{"compound": "OH-terminated amorphous HfO2 (6.7 OH nm⁻²)", "system": "reaction [C6H6N]* + HfCp(OMe)3 → OMe* + [C6H6N]Hf(C5H5)(OMe)2 (HfCp(OMe)3 = (cyclopentadienyl)trimethoxohafnium) at a full inhibitor layer of aniline (bound by aniline + OH* → C6H6N* + H2O; 4.2 per nm²), 1.19 nm² cell, gas at 10 Pa", "method": "transition-state theory on r2SCAN+rVV10", "remark": "not checked against measurements; one patch of a glass that a learned potential made; with estimated vibrations", "log10 of the site-normalised net rate (s⁻¹) at 150 °C, parallel reactions not considered": -18.7, "log10 of the site-normalised net rate (s⁻¹) at 250 °C, parallel reactions not considered": -16.4, "log10 of the site-normalised net rate (s⁻¹) at 350 °C, parallel reactions not considered": -14.9}
{"compound": "clean W(110)", "system": "reaction WF6 → WF5* + F* at a full inhibitor layer of bis(dimethylamino)dimethylsilane (bound by SiMe2(NMe2)2 → SiC4H12N* + C2H6N*; 1.3 per nm²), 1.48 nm² cell", "method": "optB88-vdW//r2SCAN+rVV10", "remark": "not checked against measurements; other bonds change too; the inhibitors move aside, over an unknown barrier", "ΔEr for forming the adsorbed products from the non-interacting reactants [eV]": -3.15}
{"compound": "clean TiN(100)", "system": "reaction Ru(tmm)(CO)3 → Ru(tmm)(CO)2* + CO* (Ru(tmm)(CO)3 = tricarbonyl(trimethylenemethane)ruthenium) at a full inhibitor layer of isopropanol (bound by iPrOH → C3H7O* + ½ H2; 5.0 per nm²), 1.78 nm² cell, gas at 10 Pa", "method": "transition-state theory on optB88-vdW//r2SCAN+rVV10", "remark": "not checked against measurements; the product can fall back, so it assumes a further step that takes 1 s; with estimated vibrations", "log10 of the site-normalised net rate (s⁻¹) at 150 °C, parallel reactions not considered": -22.7, "log10 of the site-normalised net rate (s⁻¹) at 250 °C, parallel reactions not considered": -19.2, "log10 of the site-normalised net rate (s⁻¹) at 350 °C, parallel reactions not considered": -18.1}
{"compound": "clean Cu(100)", "system": "reaction Ru(tmm)(CO)3 → C7H5O3Ru* + H* (by C-H scission; Ru(tmm)(CO)3 = tricarbonyl(trimethylenemethane)ruthenium), 1.01 nm² cell, gas at 10 Pa", "method": "transition-state theory on rev-vdW-DF2//r2SCAN+rVV10", "remark": "this method missed its lab check on sticking probabilities; the adsorbed molecule has a nearly broken bond", "Arrhenius Ea of the reaction from the adsorbed state at 250 °C [eV]": 1.53, "log10 of the forward rate constant from the adsorbed state (s⁻¹) at 250 °C": -2.0}
{"compound": "OH-terminated amorphous SiO2 (4.1 OH nm⁻²)", "system": "HfCl4 adsorbed on a full inhibitor layer of (tert-butyl)(dimethylamino)dimethylsilane (bound by SiMe2(tBu)(NMe2) + H* → SiC6H15* + C2H7N; 2.1 per nm²), less one molecule per cell,, 1.45 nm² cell, gas at 10 Pa", "method": "transition-state theory on ωB97M-V//r2SCAN+rVV10", "remark": "not checked against measurements; one patch of a glass that a learned potential made; the slab has a lower form; with estimated vibrations", "log₁₀ of the equilibrium fractional surface coverage of the undissociated molecule at 250 °C, reactions excluded": -1.4}
{"compound": "bare Ru(0001)", "system": "H2O adsorbed on a full inhibitor layer of benzenethiol (bound by PhSH → C6H5S* + ½ H2; 1.9 per nm²), 1.57 nm² cell", "method": "transition-state theory on rev-vdW-DF2//r2SCAN+rVV10", "remark": "r2SCAN+rVV10 missed its lab check on layers' densities and losses", "kB T² d ln k_des/dT for molecular desorption at 250 °C [eV]": 0.22, "log10(k_des/s⁻¹) for molecular desorption at 150 °C": 11.7, "log10(k_des/s⁻¹) for molecular desorption at 250 °C": 12.3, "log10(k_des/s⁻¹) for molecular desorption at 350 °C": 12.6, "log10(k_des/s⁻¹) for molecular desorption at 450 °C": 12.8}